We ran DFT-HSE06 on a Nb substitutional on Hf paired with an O vacancy in monoclinic HfO2 (charge 0, spin 1/2, on the O site with 4 Hf at a mean 2.20 Å, about C1 symmetry, nucleus: O with 1 Nb at 2.04 Å and 2 Hf at 2.05 to 2.11 Å, 2.04 Å from the atom with the most spin) (remark: the sign means little, as η is near 1) and found that its ¹⁷O NQCC is 1.57 MHz and its asymmetry parameter η is 0.91.
When a Re substitutional on Al in α-Al2O3 (charge +2, spin 1, about C1 symmetry, nucleus: O with 1 Re at 1.90 Å and 3 Al at 1.90 to 2.11 Å, 1.9 Å from the atom with the most spin) is calculated with DFT-HSE06 (remark: the sign means little, as η is near 1), the ¹⁷O NQCC is 3.02 MHz and the asymmetry parameter η is 0.90.